- Mg3Cd2Zn3S8 (Pm), Sb substituting for Mg (site 3 of 3), 1 in 6: HSE06 substitution energy 5.0 eV
- PdCu$_6$Zn (P$\bar{6}$m2, No. 187), cadmium substitutional on palladium, 1 in 6: PBEsol substitution energy 0.7 eV
- Nb3B4 (C2/m), Hf substituting for Nb (7-fold site), 1 in 15: PET-OMAD-S (machine-learned potential) substitution energy -0.1 eV
- distrontium stannate (Sr$_2$SnO$_4$) (Cmce, No. 64), tantalum substitutional on tin, 1 in 4: r2SCAN substitution energy -2.6 eV
- vanadium(II) selenide (VSe) (Cmcm, No. 63), molybdenum substitutional on vanadium, 1 in 16: HSE06 (remark: doubtful: it includes the strain energy of another functional's geometry) substitution energy 3.2 eV
- Cu$_2$BiO$_4$ (C2/c, No. 15), lead substitutional on bismuth, 1 in 4: SevenNet-0 (machine-learned potential) substitution energy 0.8 eV
- Ta$_3$Ir (Pm$\bar{3}$n, No. 223), titanium substitutional on tantalum, 1 in 24: r2SCAN (remark: doubtful) substitution energy -0.2 eV
- RuTlF$_6$ (R$\bar{3}$, No. 148), titanium substitutional on ruthenium, 1 in 4: r2SCAN substitution energy -6.3 eV
- alpha-cristobalite silicon(IV) oxide, selenium substitutional on silicon, 1 in 8: r2SCAN-L (remark: doubtful: it includes the strain energy of another functional's geometry) substitution energy 8.2 eV
- In$_2$Ga$_2$Al$_3$N$_7$ (Cm, No. 8), boron substitutional on aluminum (site 3 of 3), 1 in 6: PET-OMat-S (machine-learned potential) substitution energy 2.6 eV
- antiperovskite Rb3AuO (Pm-3m), Se substituting for O, 1 in 7: LDA (remark: doubtful: it includes the strain energy of another functional's geometry) substitution energy 0.8 eV
- Mg$_9$Si$_5$ (P6$_3$/m, No. 176), molybdenum substitutional on magnesium (11-fold site), 1 in 18: LAK (remark: doubtful: it includes the strain energy of another functional's geometry) substitution energy 1.5 eV
- Al$_4$NP$_3$ (Cm, No. 8), germanium substitutional on aluminum (site 3 of 4), 1 in 16: r2SCAN+SOC (remark: doubtful: it includes the strain energy of another functional's geometry) substitution energy 2.5 eV
- Sr$_6$NbO$_8$ (I4/mmm, No. 139), chlorine substitutional on oxygen (6-fold site), 1 in 16: PBEsol substitution energy 4.2 eV
- chalcopyrite silver aluminium diselenide, lead substitutional on aluminum, 1 in 10: r2SCAN substitution energy 2.3 eV
- magnesium orthovanadate (Mg$_3$V$_2$O$_8$) (Cmce, No. 64), selenium substitutional on magnesium (site 2 of 2), 1 in 6: HSE06 substitution energy 7.9 eV
- MgPbSnS$_3$ (P3m1, No. 156), silver substitutional on tin (site 1 of 2), 1 in 8: HSE06 (remark: doubtful: it includes the strain energy of another functional's geometry) substitution energy 0.4 eV
- Pt5Au (P4/mmm), Al substituting for Pt (site 3 of 3), 1 in 20: HSE06 substitution energy -3.4 eV
- Sr$_3$Pt (P312, No. 149), yttrium substitutional on strontium, 1 in 18: PBEsol substitution energy 0.3 eV
- wolframite-type GaTaO4 (P2/c), Ag substituting for Ga, 1 in 4: MACE-MPA-0 (machine-learned potential) substitution energy 5.7 eV
- ordered Sr$_{0.125}$Ca$_{0.875}$ (Fm$\bar{3}$m, No. 225), yttrium substitutional on strontium, 1 in 4: HSE06 (remark: doubtful: it includes the strain energy of another functional's geometry) substitution energy 0.4 eV
- IrCuAl$_2$ (Cmme, No. 67), cadmium substitutional on iridium, 1 in 8: PET-OMat-S (machine-learned potential) substitution energy 3.9 eV
- Ta2WMoO11 (R3m), Nb substituting for Ta (site 2 of 2), 1 in 4: r2SCAN+rVV10 substitution energy 0.8 eV
- chalcopyrite CGSe, molybdenum substitutional on gallium, 1 in 8: SevenNet-l3i5+D3(BJ) (machine-learned potential) substitution energy 2.3 eV
- SrFe$_2$OSe$_2$ (Pmmn, No. 59), phosphorus substitutional on selenium, 1 in 8: BEEF-vdW (remark: not the ground state) substitution energy 1.0 eV
- Nb$_7$V (I4/mmm, No. 139), zirconium substitutional on vanadium, 1 in 4: r2SCAN substitution energy 0.2 eV
- rock-salt lead monotelluride (Fm$\bar{3}$m, No. 225), palladium substitutional on lead, 1 in 16: MACE-MPA-0 (machine-learned potential) substitution energy 1.3 eV
- Hf$_5$Ta$_2$C$_7$ (C2/m, No. 12), nitrogen substitutional on carbon (site 4 of 4), 1 in 21: r2SCAN+rVV10 (remark: doubtful: it includes the strain energy of another functional's geometry) substitution energy -2.0 eV
- MgTiIrPt (I$\bar{4}$m2, No. 119), cobalt substitutional on platinum, 1 in 8: PBEsol substitution energy 1.4 eV
- Mg$_2$LaTaN$_4$ (Pmn2$_1$, No. 31), phosphorus substitutional on nitrogen (site 1 of 3), 1 in 16: r2SCAN substitution energy 1.3 eV
- Na2MoO4 (Fddd), V substituting for Mo, 1 in 4: r2SCAN substitution energy 1.1 eV
- ZnIn$_2$ (Fm$\bar{3}$m, No. 225), tin substitutional on indium, 1 in 16: HSE06 substitution energy 0.2 eV